- VTc₂O₈ (space group C2/m): r²SCAN+rVV10 net spin moment 0.00 μ_B/atom
- Ba₂Ag₃InBi₄ (space group P-4m2): r²SCAN+rVV10 (remark: metallic, and in good metals electrons carry most of the heat) B/G 3.44, longitudinal elastic wave velocity (v_l) 2.81 km/s, transverse acoustic velocity 1.29 km/s, average acoustic velocity 1.45 km/s, Debye temperature θ_D 139 K, minimum lattice thermal conductivity 0.31 W/(m·K)